Simulation summary

LDA gives orthorhombic Fe$_4$Co$_2$Al$_3$Si$_3$ (#44) (remark: doubtful: it includes the strain energy of another functional's geometry) an energy of mixing from Co2AlSi and Fe2AlSi in the Fm-3m structure of -42.19 meV/atom.

GGA-PBEsol predicts that monoclinic Rb$_2$TlInO$_4$ (#10) has a shear modulus (Hill average) of 39.32 GPa, a Young's modulus (Hill average) of 102.5 GPa, a Poisson's ratio (Hill average) of 0.304, a longitudinal speed of sound in a polycrystal of 4.405 km/s and a transverse speed of sound in a polycrystal of 2.337 km/s.

HSE06 predicts that monoclinic Mg$_2$Si$_2$P$_3$Bi (#5) has a mean electron mass of 0.29 m_e.

r²SCAN gives orthorhombic Mg$_2$Zn$_3$Se$_4$Te (#44) a static permittivity of 9.

r²SCAN gives rhombohedral InGaF$_6$ (#148) an energy of formation of -2.9 eV/atom.

r²SCAN+D3(BJ) gives Li2SrPbBi2 (P-3m1) an energy of formation of -0.7 eV/atom.

optB88-vdW predicts that tetragonal YCuBC (#129) has an energy of formation of -0.5 eV/atom.

GGA-PBEsol gives tetragonal IrRhIn$_2$ (#123) a volume of 16 Å³/atom.

PET-MAD-S 1.6 (machine-learned potential) gives orthorhombic Rh$_2$CdSn$_3$ (#69) (remark: without LO-TO splitting) a top optical phonon of 208 cm-1.

SevenNet-l3i5 (machine-learned potential) predicts that Sr2CN2F2 (P-3m1) has a lowest optical phonon at the zone centre (negative if imaginary) of 72.45 cm⁻¹.

r²SCAN gives trigonal RuIr$_2$ (#164) a density of states within about 0.2 eV of the Fermi level of 0.882 states/eV per atom, a mean Fermi velocity of 6.612 10⁵ m/s, a shear modulus (Hill average) of 235.8 GPa, a Young's modulus (Hill average) of 582.2 GPa, an elastic constant C11 of 714.9 GPa and an elastic constant C12 of 212.5 GPa.

WC gives TiCo2Pt (P4/mmm) (-2.25% biaxial strain in the (001) plane, other dimensions held) a density of states within about 0.2 eV of the Fermi level of 0.921 states/eV per atom, a mean Fermi velocity of 2.436 10⁵ m/s, a spin polarisation near the Fermi level of -54.19 % and a largest spin moment on one atom of 1.029 μB.